Calculated properties

DFT-PBEsol predicts that a neutral B interstitial defect in LaPtAs in #194 (24 atoms per supercell) has a density of states within about 0.4 eV of the Fermi level of 0.372 states/eV per atom. DFT-PBEsol gives Nb6CS7 in P1 (middle pair) a density of states within about 0.4 eV of the Fermi level of 0.428 states/eV per atom. DFT (LDA) predicts that Zn substituting for Ga (site 4 of 5) in Ga5AlNP5 in Pm (1 in 10) (remark: doubtful: it includes the strain energy of another functional's geometry) has a substitution energy of 0.90 eV. DFT-PBEsol gives a slab cut parallel to the (11-20) plane of W2Al (~13 Å slab cut parallel to {110} of the cubic parent structure, with Pt occupying the outermost Al sites) a mean distance to the nearest neighbour of 2.637 Å, a height between the outermost atoms of 11.00 Å and a distance from a replaced site to the nearest atom of the rest of the film of 2.739 Å.